Computed values

[DD-PBE0 on HSE06 geometries] monoclinic HfO2 (space group P21/c, monoclinic), W_{Hf}–V_{O} pair, charge -2, spin 1, on the O site with 3 Hf at a mean 2.08 Å, about C1 symmetry, nucleus: O with 2 Hf at 2.03 to 2.14 Å and 1 W at 2.06 Å, 2.06 Å from the atom with the most spin (remark: the ground state is unsure): a_iso(¹⁷O) = 0.18 MHz, anisotropic ¹⁷O hyperfine coupling constant b (A∥ = a + 2b) = 3.21 MHz, nuclear quadrupole coupling constant of ¹⁷O = -2.20 MHz, atomic spin population (Voronoi partitioning) = 0.120 electrons